DFT (PBEsol) gives Ga₂AlB₂P₅ (Cm, No. 8) a bulk elastic modulus of 108 GPa.
PET-MAD-S 1.6 (machine-learned potential) predicts that Ta2Ru5As (Pbam) has a bulk elastic modulus of 227 GPa.
MACE-MPA-0 (machine-learned potential) predicts that Rb4AlIn5 (I4mm) has a bulk elastic modulus of 14 GPa.
MACE-MPA-0 (machine-learned potential) gives K₂PdSe₂ (Cmc2₁, No. 36) a bulk elastic modulus of 25 GPa.
AM05 gives ordered Ba₀.₅Sr₀.₅Ca₂PSb (I4mm, No. 107) a bulk elastic modulus of 27 GPa.
PET-OMAD-S (machine-learned potential) gives CsRbPdSe₂ (Imm2, No. 44) a bulk elastic modulus of 28 GPa.
AM05 predicts that zinc blende barium sulfide has a bulk elastic modulus of 30 GPa. When BaS (Fm-3m) is measured, the bulk modulus is 55.1 GPa (powder, isothermal, pressure derivative assumed 5.5, static compression).
MACE-MPA-0 (machine-learned potential) predicts that Zr₈Ga₃Co (P422, No. 89) has a bulk elastic modulus of 95 GPa.
PET-OMat-S (machine-learned potential) predicts that ordered Mn₂CoSi₀.₇₅Ge₀.₂₅ (P4̄3m, No. 215) has a bulk elastic modulus of 200 GPa.
MACE-MPA-0 (machine-learned potential) gives Ag₆Cu₃AlIn₂ (C2/m, No. 12) a bulk elastic modulus of 84 GPa.
PET-OMAD-S (machine-learned potential) predicts that Li2In4Bi2Se3S (C2) has a bulk elastic modulus of 33 GPa.
PET-OMAD-S (machine-learned potential) predicts that Sc₆Sn₂Si (P6̄2m, No. 189) has a bulk elastic modulus of 73 GPa.
PET-OMat-S (machine-learned potential) gives HfTi2Ru2NiGa2Al (Amm2) a bulk elastic modulus of 149 GPa.
SevenNet-l3i5 (machine-learned potential) gives MgCdZn2Te4 (Pm) a bulk elastic modulus of 39 GPa.
PET-OMAD-S (machine-learned potential) gives Au₃In₅Sb (Imm2, No. 44) a bulk elastic modulus of 70 GPa.
DFT (PBEsol) gives Co₂PtAl₃ (P2/m, No. 10) a bulk elastic modulus of 196 GPa.